* Sm6WO12 (space group R-3): DFT-r2SCAN compression modulus 149 GPa
* Sr2CaGeI2 (space group C2/m): r²SCAN+rVV10 compression modulus 24 GPa
* Cu3MgGaGeO6 (space group C2), (100) surface: DFT-r2SCAN IP 4.8 eV
* SrHf(BO3)2 (space group R-3c): r²SCAN+rVV10 atomic volume 12 Å^3/atom
* Ti3Cd2Al (space group P4mm): DFT-r2SCAN (remark: the magnetic order is undecided) largest atomic magnetic moment 0.58 Bohr magnetons, magnetic polarization J 0.00 T, magnitude of the spin polarisation of the Fermi-level density of states 0.00 %
* Al2Se3 (space group Cc): DFT-HSE06 formation enthalpy -1.0 eV atom⁻¹; vs expt.: formation enthalpy -566.9 kJ/mol (monoclinic, 298.15 K)
* V2GeAs (space group P21/m): DFT-r2SCAN net magnetic moment μ 0.0 Bohr magnetons per atom
* BaZrO3 (space group P63/mmc): DFT-r2SCAN calculated E_gap 3.7 eV; vs expt.: BaZrO3 (cubic perovskite, Pm-3m): band gap 5.33 eV
* TiO2 (space group Pbcn): DFT-HSE06 calculated E_gap 3.6 eV; vs expt.: TiO2 (anatase, I41/amd): band gap 3.18 eV
* BiPt2P7F24 (space group R3m), (02-21) surface: r²SCAN+rVV10 specific surface energy 0.1 J/m^2
* (02-21) In2Te surface (space group P-3m1): r²SCAN+rVV10 workfunction 3.8 eV
* V13S24 (space group R-3): a learned potential, on slabs that it relaxed and DFT didn't mean surface energy γ of the equilibrium morphology (slabs relaxed by ML force field, not by DFT) 0.58 J/m^2, surface area share of the dominant form in the equilibrium morphology (slabs relaxed by ML potential, not DFT) 44 %, equilibrium morphology flatness from MLFF-optimised slabs without DFT re-optimisation 1.38, Wulff shape elongation (MLIP-relaxed slabs, no DFT relaxation) 1, ECS sphericity from MLFF-relaxed slabs without DFT relaxation 0.90
* ordered Hf0.875Zr0.125O2 (space group I-4m2): DFT-r2SCAN atomic volume 11 Å^3/atom
* CsNa2Th4Mg6P6N4F (space group I4/mmm): r²SCAN+rVV10 compression modulus 65 GPa
* KBa7Bi3Te3 (space group R3): r²SCAN+rVV10 atomic volume 41 Å^3/atom
* GaThO (space group R-3m): DFT-PBEsol compression modulus 115 GPa
* HfSn2O6 (space group Pmma): DFT-r2SCAN formation enthalpy -2.5 eV atom⁻¹
* bixbyite In2O3 (space group Ia-3), interstitial H: a hydrogen-like model (on r²SCAN's band mass) (remark: a hydrogen-like estimate) donor level below the CBM 0.03 eV, deepest defect transition level, from the nearer of the VBM and CBM 0.03 eV
* NaAg2CuHf2O6 (space group C2/m): DFT-HSE06 calculated smallest direct gap 2.57 eV, calculated fundamental gap including spin–orbit effects 2.57 eV
* RbTa2W2N5 (space group P-6m2): DFT-r2SCAN atomic volume 12 Å^3/atom
* MgZrHgB3 (space group P-3m1): DFT-r2SCAN net magnetic moment μ 0.0 Bohr magnetons per atom
* SrGa2Si2O8 (space group C2/c): DFT-HSE06 calculated smallest direct gap 5.90 eV
* (001) Sc2S3 surface (space group P21/m): r²SCAN+rVV10 IP 7.4 eV
* In2Al2SbAs3 (space group C2): r²SCAN+rVV10 compression modulus 64 GPa